First-principles data

## AgSn$_2$Bi (001) surface (space group Cmcm), 17.1 Å film
PET-OMat-S (machine-learned potential) results
specific surface energy: 0.4 J/m^2

## RhPt$_2$B (100) surface (space group Pmmn), 5.6 Å film
SG4 results
remark: doubtful: it includes the strain energy of another functional's geometry
specific surface energy: 2.1 J/m^2

## KNaLaNbO$_5$ (100) surface (space group P4/nmm), 8.6 Å film
HSE12s results
remark: doubtful: it includes the strain energy of another functional's geometry
specific surface energy: 0.8 J/m^2

## NiAlP (110) surface (space group F$\bar{4}$3m), 3.8 Å film
DFT-HSE06 results
remark: doubtful: it includes the strain energy of another functional's geometry
specific surface energy: 1.3 J/m^2

## SrIr2Ge2 (space group I4/mmm), (100) surface, 6.3 Å film
rVV10 results
remark: doubtful: it includes the strain energy of another functional's geometry
specific surface energy: 1.4 J/m^2

## RuNi8 (space group I4/mmm), (101) surface, 12.7 Å film
PET-OMat-S (machine-learned potential) results
specific surface energy: 2.4 J/m^2

## Ni8ZnSi2 (space group Immm), (001) surface, 15.8 Å film
DFT-HSE06 results
remark: doubtful: it includes the strain energy of another functional's geometry
specific surface energy: 2.3 J/m^2

## YCu3P2 (space group P-3m1), (11-20) surface, 5.9 Å film
DFT (LDA) results
remark: doubtful: it includes the strain energy of another functional's geometry
specific surface energy: 1.4 J/m^2

## inverse Heusler Mn$_2$CoSb (110) surface, 8.3 Å film
SCAN+rVV10 results
remark: doubtful: it includes the strain energy of another functional's geometry
specific surface energy: 1.4 J/m^2

## TaMoN (110) surface (space group P4/nmm), 6.5 Å film
DFT-r2SCAN results
specific surface energy: 2.6 J/m^2

## Hf$_4$MoGe$_3$ (101) surface (space group I4/mcm), 4.7 Å film
DFT-PBEsol results
specific surface energy: 2.0 J/m^2

## KBaSb (110) surface (space group F$\bar{4}$3m), 17.3 Å film
LAK results
remark: doubtful: it includes the strain energy of another functional's geometry
specific surface energy: 0.4 J/m^2

## CuBiS$_2$ (100) surface (space group Fdd2), 9.5 Å film
DFT-PBEsol results
specific surface energy: 0.3 J/m^2

## LaYP$_2$ (11$\bar{2}$0) surface (space group R$\bar{3}$m), 10.2 Å film
DFT (LDA) results
remark: doubtful: it includes the strain energy of another functional's geometry
specific surface energy: 1.5 J/m^2

## ScZrRu$_2$ (110) surface (space group Fm$\bar{3}$m), 4.5 Å film
DFT-r2SCAN results
specific surface energy: 2.2 J/m^2

## LiRhS$_2$ (10$\bar{1}$0) surface (space group P$\bar{3}$m1), 12.4 Å film
DFT-r2SCAN results
specific surface energy: 1.0 J/m^2

## Ni$_5$Ga$_2$Si (100) surface (space group I4/mmm), 5.4 Å film
DFT-r2SCAN results
specific surface energy: 1.8 J/m^2

## CaAuZn3 (space group I4mm), (100) surface, 4.1 Å film
PET-OMat-S (machine-learned potential) results
specific surface energy: 0.7 J/m^2

## Sc$_3$SeS$_2$ (001) surface (space group Immm), 22.2 Å film
SevenNet-0 (machine-learned potential) results
specific surface energy: 1.0 J/m^2

## MgPd$_5$Al$_4$ (110) surface (space group P4/mmm), 8.6 Å film
PET-MAD-S 1.6 (machine-learned potential) results
specific surface energy: 1.3 J/m^2

## NaGeP (11$\bar{2}$0) surface (space group P6$_3$mc), 10.9 Å film
r2SCAN+rVV10 results
specific surface energy: 0.9 J/m^2

## MnFe$_3$PtPd (110) surface (space group Pmm2), 4.3 Å film
PET-OMat-S (machine-learned potential) results
specific surface energy: 1.8 J/m^2

## Pb$_2$AuI$_7$ (100) surface (space group P$\bar{1}$), 17.3 Å film
HISS results
remark: doubtful: it includes the strain energy of another functional's geometry
specific surface energy: 0.1 J/m^2

## Zr$_2$CoGe (100) surface (space group P2$_1$/m), 10.1 Å film
DFT-PBEsol results
specific surface energy: 1.6 J/m^2